Rb2Pt3S4 (Fmmm), (110) surface, 11.0 Å film by HSE06 → calculated VBM–CBM gap 0.0 eV
BaPt3Cu2 (P6/mmm), neutral H interstitial, 36-atom cell, from the pure elements by r2SCAN+SOC (remark: doubtful: it includes the strain energy of another functional's geometry) → formation enthalpy 0.1 eV
ordered Sn<sub>0.25</sub>Ge<sub>0.75</sub>O<sub>2</sub> (C2), substitutional Bi on the Ge site (site 2 of 2), 1 out of 6 by BLYP → calculated max. energy gap near E<sub>F</sub> 1.621 eV, calculated gap between the highest occupied and lowest unoccupied levels 0.379 eV
Ga3Al2N3Sb2 (Cm) by LDA → density of states within about 0.4 eV of the Fermi energy 0.116 states/eV per atom
Sr<sub>2</sub>SnI<sub>6</sub> (R-3m), neutral H interstitial defect, calculated in a cell of 36 atoms by HSE06+D3(BJ) → calculated max. energy gap near E<sub>F</sub> 1.752 eV, calculated gap between the highest occupied and lowest unoccupied levels 1.752 eV, net magnetic moment of the simulation cell (spin only) 1 Bohr magnetons, maximum local spin moment 0.471 Bohr magnetons
SrTiSn<sub>3</sub> (P6<sub>3</sub>/mmc), (11-20) surface plane, 13.8 Å thick by r2SCAN+SOC → electron work function 4.2 eV
TaPd<sub>2</sub>Cu (P4/mmm), (1 1 0) surface plane, 8.0 Å thick by PBEsol → electron work function 4.6 eV
LaY5Bi6 (C2/m), (010) surface, 20.0 Å film by r2SCAN → surface energy per unit area 1.0 J/m²
Sr<sub>3</sub>Mg<sub>2</sub>Cu<sub>2</sub>As<sub>4</sub> (P-3m1), substitutional In on the Mg site, 25% In-doped by PBEsol → calculated gap between the highest occupied and lowest unoccupied levels 0.000 eV
TaNb2Mo3 (Amm2), (010) surface, 8.0 Å film by r2SCAN+SOC → electron work function 3.7 eV
ordered In<sub>0.5</sub>Ga<sub>0.5</sub>Se<sub>0.75</sub>Te<sub>0.25</sub> (Pm), 2D form, 2-layer by HISS → calculated minimum direct band gap 1.792 eV
1T-PdSe<sub>2</sub> by r2SCAN+D3(BJ) → cell length a 3.748 angstrom, unit-cell parameter c 4.863 angstrom, mass per unit volume 7.419 g/cm^3, avg. NN distance r<sub>NN</sub> 2.521 angstrom, mean Se–neighbor distance (3 nearest neighbors) 2.521 angstrom; vs lab value: PdSe2 (distorted pyrite-type orthorhombic, Pbca): density 6.77 g/cm³
K8Na3Tl13 (R-3m), neutral K vacancy (12-fold site), 24-atom cell by WC → density of states within about 0.4 eV of the Fermi energy 0.511 states/eV per atom
Zr<sub>2</sub>Co<sub>2</sub>Al (Immm), (0 1 0) surface plane, 15.6 Å thick by LDA (remark: doubtful: it includes the strain energy of another functional's geometry) → surface energy per unit area 2.3 J/m²
NaAg<sub>4</sub>Cl<sub>5</sub> (I4/mmm), (1 0 0) surface plane, 3.9 Å thick by HSE06 → calculated VBM–CBM gap 3.5 eV
Sc2Ge3S3Te3 (R3m), P substituting for S (site 3 of 3), 16.7% P by SOGGA → density of states within about 0.4 eV of the Fermi energy 0.284 states/eV per atom
V<sub>4</sub>Pt<sub>5</sub>Pd (P4/mmm) by HSE06 → density of states within about 0.4 eV of the Fermi energy 0.462 states/eV per atom
Hf<sub>2</sub>TiC<sub>2</sub> (C2/m), (0 0 1) surface plane, 11.7 Å thick by r2SCAN+rVV10 → density of states within about 0.2 eV of the Fermi energy 0.424 states/eV per atom
Y<sub>6</sub>Si<sub>2</sub>CI<sub>6</sub> (C2/m) by SevenNet-l3i5 (machine-learned potential) (remark: doubtful: it includes the strain energy of another functional's geometry) → ΔE<sub>mix</sub> vs. R-3m Y<sub>2</sub>CI<sub>2</sub> and R-3m Y<sub>2</sub>SiI<sub>2</sub> 25.53 meV atom⁻¹
ordered Ge<sub>2.5</sub>Si<sub>4.5</sub>C (Pmm2), substitutional As on the Ge site (next to 1 C), 1 out of 20 by HSE06 → ΔE<sub>sub</sub> 0.7 eV
Ti<sub>2</sub>AlO (P6<sub>3</sub>/mmc), neutral Ti-on-Al antisite, 32-atom supercell, elemental reference states by HSE06 (remark: doubtful: it includes the strain energy of another functional's geometry) → formation enthalpy 0.0 eV
Hf<sub>4</sub>ZnC<sub>2</sub>Sb (P-6m2), substitutional Nb on the Hf site (site 1 of 2), 1 out of 16 by r2SCAN → ΔE<sub>sub</sub> 0.7 eV
NiCu<sub>4</sub>Al<sub>2</sub> (Cm), (0 1 0) surface plane, 7.1 Å thick by SevenNet-0 (machine-learned potential) → surface energy per unit area 1.5 J/m²
Sc2I3 (C2/m), Ti substituting for Sc (4-fold site), 25% Ti by rVV10 → net magnetic moment of the simulation cell (spin only) 1 Bohr magnetons, maximum local spin moment 0.805 Bohr magnetons